Within BLYP, the (11-20) facet of ilmenite-type CaSnO3 (8.3 Å thick film) (remark: doubtful: it includes the strain energy of another functional's geometry) is found to have a surface formation energy of 0.95 J/m². The (100) surface of LaPtAuSi2 [P4/nmm] (12.9 Å film) was studied in DFT-r2SCAN, where its surface formation energy equals 1.36 J/m². The (100) facet of Pt2Au [I4/mmm, tetragonal] (7.0 Å thick film) was studied in DFT-HSE06 (remark: doubtful: it includes the strain energy of another functional's geometry), where its surface formation energy equals 1.56 J/m². Within DFT-r2SCAN, the (010) surface of ZrSSe [Pnma] (3.8 Å film) is found to have a surface formation energy of 0.48 J/m². Within DFT-HSE06, the (100) facet of Pd3AuIn [Cmcm, orthorhombic] (9.2 Å thick film) (remark: doubtful: it includes the strain energy of another functional's geometry) is found to have a surface formation energy of 1.14 J/m². Within WC, the (110) facet of ordered ScAs0.5Sb0.5 [P4/mmm, tetragonal] (11.2 Å thick film) (remark: doubtful: it includes the strain energy of another functional's geometry) is found to have a surface formation energy of 0.65 J/m². The (10-10) facet of Hg2NbF6 [P-31m, trigonal] (8.7 Å thick film) was studied in DFT-PBEsol, where its surface formation energy equals 0.20 J/m². The (100) surface of Rb2KTcO4 [I-4] (15.8 Å film) was studied in DFT-r2SCAN, where its surface formation energy equals 0.32 J/m². The (10-11) facet of HfCu2 [P6/mmm, hexagonal] (15.6 Å thick film) was studied in DFT-r2SCAN, where its surface formation energy equals 1.80 J/m². Within DFT-r2SCAN, the (10-10) facet of Zr2Co3Al [P6_3/mmc, hexagonal] (8.7 Å thick film) is found to have a surface formation energy of 2.47 J/m². Within r2SCAN+SOC, the (110) facet of TiTaMoIr [F-43m, cubic] (6.6 Å thick film) is found to have a surface formation energy of 2.95 J/m². Within r2SCAN+rVV10, the (010) facet of La2MnNiO6 [P2_1/c, monoclinic] (5.4 Å thick film) is found to have a surface formation energy of 1.62 J/m². The (001) facet of Ru4Ni [Immm, orthorhombic] (6.5 Å thick film) was studied in DFT (LDA) (remark: doubtful: it includes the strain energy of another functional's geometry), where its surface formation energy equals 3.25 J/m². The (100) facet of Au3In4Sn2 [I-4m2, tetragonal] (9.3 Å thick film) was studied in DFT-r2SCAN, where its surface formation energy equals 0.59 J/m². Within DFT-PBEsol, the (10-11) surface of SrO [P63/mmc] (14.9 Å film) is found to have a surface formation energy of 0.99 J/m². The (010) facet of ordered GaAs0.5Sb0.5 [Pmn2_1, orthorhombic] (16.7 Å thick film) was studied in DFT-r2SCAN, where its surface formation energy equals 0.55 J/m². Within DFT-HSE06, the (110) facet of LiZrPtGa [F-43m, cubic] (4.4 Å thick film) (remark: doubtful: it includes the strain energy of another functional's geometry) is found to have a surface formation energy of 1.68 J/m². The (110) facet of IrRhAl2 [Fm-3m, cubic] (6.3 Å thick film) was studied in BEEF-vdW (remark: doubtful: it includes the strain energy of another functional's geometry), where its surface formation energy equals 1.97 J/m². Within DFT-r2SCAN, the (010) facet of Cd3Zn2S3Te2 [Cm, monoclinic] (4.2 Å thick film) is found to have a surface formation energy of 0.29 J/m². The (10-11) facet of Cr8Ru5 [R-3m, rhombohedral] (3.9 Å thick film) was studied in DFT-r2SCAN, where its surface formation energy equals 3.09 J/m². Within WC, the (100) facet of YCuOSe [P4/nmm, tetragonal] (7.7 Å thick film) (remark: doubtful: it includes the strain energy of another functional's geometry) is found to have a surface formation energy of 1.07 J/m². Within WC, the (11-20) facet of InGaTe [P3m1, trigonal] (10.4 Å thick film) (remark: doubtful: it includes the strain energy of another functional's geometry) is found to have a surface formation energy of 0.37 J/m². Within BEEF-vdW, the (10-10) facet of Sr3PdSn3Bi2 [P-62m, hexagonal] (21.2 Å thick film) (remark: doubtful: it includes the strain energy of another functional's geometry) is found to have a surface formation energy of 0.41 J/m². The (100) surface of ZnTa2O6 [Imm2] (5.6 Å film) was studied in DFT-r2SCAN, where its surface formation energy equals 0.90 J/m².